First-principles data

compound  symmetry  theory  optimally tuned short-range exact-exchange fraction [%]  WF spread Ω for the orbital used to tune the hybrid [Å²]
CdGa2SnO6  R3, No. 146  an optimally tuned hybrid (PBE-based)  23.5  1.00
2H-MoS2  -  an optimally tuned hybrid (PBE-based)  6.9  4.16
AgZn2InTe4  I-42m, No. 121  an optimally tuned hybrid (PBE-based)  32.1  3.45
chalcopyrite LiInTe2  I-42d, No. 122  an optimally tuned hybrid (PBE-based)  35.4  2.87
Y2SiO4(CO3)  P-1  an optimally tuned hybrid (PBE-based)  33.8  1.48
Ga2Te3  Cc, No. 9  an optimally tuned hybrid (PBE-based)  31.0  3.35
Ag3PS4  Pmn2_1, No. 31  an optimally tuned hybrid (PBE-based)  28.2  3.13
ZrCuSiAs-type LaZnAsO  P4/nmm, No. 129  an optimally tuned hybrid (PBE-based)  23.6  3.59